First-principles data

RbAlBr$_{6}$ (#1) was studied in mBEEF, where its theoretical lowest direct bandgap equals 2.826 eV.
Cs$_{4}$AuCl$_{3}$ (#221) was studied in DFT-LDA, where its average ε$_{∞}$ equals 3.155, its polarization-averaged long-wavelength refractive index equals 1.776 and its optical anisotropy Δn (n$_{e}$ − n$_{o}$) equals 0.000.
YClBr$_{2}$ (#12) (biaxially strained by +0.75% in the (001) plane) was studied in r²SCAN+D3(BJ) (remark: without LO-TO splitting), where its ω$_{max}$(Γ) equals 260 1/cm.
FeNiO$_{3}$ (#148) was studied in r2SCAN meta-GGA, where its volume per atom equals 9 Å³ per atom.
Within sX-LDA, SrMgIn$_{2}$ (#225) is found to have a volume per atom of 27 Å³ per atom.
ZrGeO4 (Pmn21) (on the lattice of TiGeO4) was studied in HISS+SOC, where its theoretical lowest direct bandgap equals 5.499 eV.
Sc$_{2}$As (#129) was studied in r²SCAN+rVV10, where its volume per atom equals 20 Å³ per atom.
Within HSE06 hybrid DFT, In$_{2}$AlGaP$_{2}$Sb$_{2}$ (#8) (biaxially strained by -1.6% in the (010) plane) is found to have a maximum first-shell bond length around antimony of 2.800 Å and an out-of-plane strain normal to (010) of 1.032 %.